Calculated properties

According to HSE06 on r²SCAN geometries, a Zn atom (bonded to 4 O at 1.91 to 2.03 Å) in InGaZnO4 (amorphous, low density, 5.24 g/cm³) (sample 5, generated by quenching, no defect introduced) (remark: such values missed their lab check; a learned potential made the glass) has a zinc-67 quadrupolar coupling C_Q of 35.2 MHz.

At the HSE06 on r²SCAN geometries level, a Zn atom (bonded to 4 O; 3.87 Å from the defect) at interstitial H (charge +1; as a hydroxyl; nearest metals Zn at 2.4 Å, In at 2.5 Å, Zn at 2.6 Å, In at 2.7 Å and Zn at 2.7 Å) in a-InZnO (In:Zn = 1:1) (remark: such values missed their lab check; a learned potential made the glass; includes a lasting rearrangement of the glass) shows a zinc-67 quadrupolar coupling C_Q of -13.6 MHz.

According to HSE06 on r²SCAN geometries, a Zn atom (bonded to 4 O; 3.85 Å from the defect) at interstitial H (charge -1; as a hydroxyl; nearest metals Zn at 2.3 Å, Zn at 2.4 Å, Zn at 2.5 Å, Zn at 2.7 Å and Zn at 2.9 Å) in a-InZnO (In:Zn = 1:3) (remark: such values missed their lab check; a learned potential made the glass; it may ionize in a larger cell; metals trap two of the electrons, and in HSE06 such forms are almost never as stable as charge +1; includes a lasting rearrangement of the glass) has a zinc-67 quadrupolar coupling C_Q of 24.8 MHz.

According to HSE06 on r²SCAN geometries, a Zn atom (bonded to 5 O; 3.37 Å from the defect) at interstitial H (charge -1; as H on metal; nearest metals Zn at 1.7 Å, In at 2.1 Å, Zn at 2.3 Å, Ga at 2.6 Å and In at 3.2 Å) in amorphous InGaZnO_x (In/Ga/Zn molar ratio 1/1/2) (remark: such values missed their lab check; a learned potential made the glass; usually not the lowest form at this charge) has a zinc-67 quadrupolar coupling C_Q of -22.4 MHz.

At the r2SCAN level, a Zn atom (bonded to 4 O; 3.91 Å from the defect) at an O vacancy holding one H (charge -1; as H on metal; the missing O was bonded to 4 Zn; nearest metals Zn at 1.1 Å, Zn at 1.6 Å, Zn at 2.2 Å, Zn at 3.2 Å and Zn at 3.3 Å) in amorphous In-Ga-Zn oxide (In:Ga:Zn = 1:1:4) (remark: such values missed their lab check; a learned potential made the glass; metals trap two of the electrons, and in HSE06 such forms are almost never as stable as charge +1; includes a lasting rearrangement of the glass; the sign means little, as η is near 1) shows a zinc-67 quadrupolar coupling C_Q of -29.5 MHz and an EFG asymmetry parameter η of 0.97.

According to HSE06 on r²SCAN geometries, a Zn atom (bonded to 4 O at 1.92 to 2.03 Å) in amorphous In-Ga-Zn oxide (In:Ga:Zn = 1:3:2) (defect-free, quenched sample 7) (remark: such values missed their lab check; a learned potential made the glass) has a zinc-67 quadrupolar coupling C_Q of 25.0 MHz.

According to HSE06 on r²SCAN geometries, a Zn atom (bonded to 4 O at 1.93 to 2.04 Å) (the higher in coupling of 2 such) in a-GaZnO (Ga:Zn = 1:5) (sample 2, generated by quenching, no defect introduced) (remark: such values missed their lab check; a learned potential made the glass) has a zinc-67 quadrupolar coupling C_Q of 22.8 MHz.

At the r2SCAN level, a Zn atom (bonded to 4 O; 3.26 Å from the defect) at interstitial H (charge +1; as a hydroxyl; nearest metals Ga at 2.3 Å, Zn at 2.4 Å, Ga at 2.8 Å, In at 3.1 Å and Zn at 3.2 Å) in amorphous InGaZnO_x (In/Ga/Zn molar ratio 4/2/3) (remark: such values missed their lab check; a learned potential made the glass) shows a zinc-67 quadrupolar coupling C_Q of 50.8 MHz and an EFG asymmetry parameter η of 0.29.